Computed values

Within PBE, NiCoPtAl₃ (P4mm) is found to have a mean atomic volume of 12.8 Å³/atom.